YZnSn in No. 194, Lu atom occupying an Y lattice site (next to 6 Zn), 1 in every 12 substituted by r2SCAN+D3(BJ)-ATM+SOC → mean density of states in a window of roughly ±0.4 eV centred on EF 0.170 states/eV per atom
Hf5Zn in No. 123 by DFT-r2SCAN → mean density of states in a window of roughly ±0.4 eV centred on EF 1.005 states/eV per atom
LaNiP in P63/mmc, O substituting for P, 1 in 12 by DFT-PBEsol → mean density of states in a window of roughly ±0.4 eV centred on EF 0.536 states/eV per atom
SnMoTe4 in P-6m2, neutral Te-on-Sn antisite, 24-atom cell by r2SCAN+rVV10 → mean density of states in a window of roughly ±0.4 eV centred on EF 0.349 states/eV per atom
HfZrNbN3 in No. 187, Ti atom occupying a Hf lattice site, 1 in every 8 substituted by DFT-PBEsol → mean density of states in a window of roughly ±0.4 eV centred on EF 0.265 states/eV per atom
La2Cu2Ga in C2/m, Ag substituting for Cu, 1 in 14 by DFT-r2SCAN (remark: doubtful: the cells may differ in a second way, such as a distortion that only some of them made, so their differences needn't come from the stated change) → mean density of states in a window of roughly ±0.4 eV centred on EF 0.770 states/eV per atom
C15 ScIr2, Nb atom occupying a Sc lattice site, 1 in every 8 substituted by DFT-r2SCAN (remark: doubtful: the average over energy may be far from the value at the Fermi level itself, and can even change the other way) → mean density of states in a window of roughly ±0.4 eV centred on EF 0.788 states/eV per atom
CaLaY2In8 in No. 160 by DFT-PBEsol → mean density of states in a window of roughly ±0.4 eV centred on EF 0.585 states/eV per atom, excess enthalpy over a mechanical mixture of R3m CaY3In8 and R3m CaLa3In8 8.187 meV per atom